Calculated properties

| Crystal | Case | Functional | Remark | Result |
|---|---|---|---|---|
| a-In–Ga–Zn–O with cation ratio In:Ga:Zn = 1:1:2 | Zn atom (neighbours O at 2.01, 2.06, 2.06, 2.13 and 2.18 Å; nearest metal Ga at 2.99 Å), defect-free, quenched sample 3 | DFT (r2SCAN) | not checked against measurements; a learned potential made the glass | initial-state contribution to the Zn 1s binding energy shift from the average over Zn atoms in the defect-free film 0.12 eV |
| 4H-silicon carbide | Ti–vacancy complex (Ti_Si–V_C), 4H polytype, charge -1, spin 1/2, on the hexagonal site of C and the quasi-cubic site of Si, about Cs symmetry | PBEsol on HSE06 geometries | - | net spin magnetization summed over all C sites 0.29 electrons; net spin magnetization summed over all Si sites 0.43 electrons; net spin magnetization summed over all Ti sites 0.28 electrons |
| vitreous Si2N2O | one Kr atom, at one cell's bottleneck, in a ring of 6 Si, 2 N and 4 O atoms, centred 1.98 Å from the nearest atom of the undisturbed glass, closest contact Kr to N 2.44 Å | PBE0-D3(BJ) on r²SCAN+rVV10 geometries | not checked against measurements; a learned potential made the glass | activation energy for permeation, from the gas phase to the top of the easiest path through the glass 4.85 eV; energy barrier for diffusion along the easiest path through the glass (highest point minus lowest-energy site) 5.17 eV |
| hydroxylated (111) surface of MgO bearing 13.1 bridging OH groups per nm², following replacement of 9.8 of these groups per nm² with chlorine | removal of one surface atom as MgCl2(g), 0.92 nm² cell | rev-vdW-DF2//r²SCAN+rVV10 | not checked against measurements; a rebuilt layer, which a real surface needn't reach; an upper bound; this coverage is unstable against its neighbours, or a lower structure was missed | ΔE_rem (minimum over sites found, any ligands supplied by the surface) 2.10 eV |
| gas-phase dissociative ionization e⁻ + CF3CH=CF2 → CF2=CH⁺ + CF3 + 2 e⁻ | parent molecule: 1,1,3,3,3-pentafluoropropene | r²SCAN-D4//ωB97X-D3(BJ) | a ground state's spin is unsure | thermochemical threshold Eth(0 K) 14.47 eV |
| slab model of the monoclinic HfO2 (111) surface (P21/c, free-standing, 5 cation layers) | at -3% biaxial strain, bare | r²SCAN+rVV10 | not checked against measurements; the k-mesh can miss a band edge | ionization energy averaged over both surfaces 7.37 eV; EA (average of both surfaces) 2.44 eV; calculated energy gap (counting any surface states) 4.93 eV |
| SiH3I + SiH4 → Si2H6 + HI (silylation, gas phase) | - | PW6B95-D3(BJ)//ωB97X-D3(BJ) | not checked against measurements | enthalpy barrier at 298 K with respect to the free reactants on the singlet potential energy surface 202.7 kJ/mol |
| CHCHCHCCH(a) → CHCHCHC(a) + CH(a), CoSi(100), Co/Si termination | - | harmonic transition-state theory on RPBE//rev-vdW-DF2 | - | log10 k_fwd (s⁻¹) at 200 °C 1.3; log10 k_fwd (s⁻¹) at 300 °C 3.4; log10 k_fwd (s⁻¹) at 400 °C 5.0; log₁₀(k_−1/s⁻¹), reverse step, per site with θ = 1 for each reacting adsorbate, T = 300 °C 3.0 |